First-principles data

regular Si-N bond near the interface of nitrided SiO2 on Si(001), 1.5 Å into the amorphous SiO2 from interface 1, total charge 0, reaction: Si-N + HF → Si-F + H-N
functional: r2SCAN+rVV10
remark: one path at one site in one model; may include a change elsewhere in the stack; not checked against measurements
formation energy of the initial state from the neutral site and gas-phase HF: 0.07 eV
energy at the top of the minimum-energy path relative to the unreacted neutral site and isolated HF: 0.70 eV
relative energy of the final state (zero: separated neutral site and HF gas molecule): -0.60 eV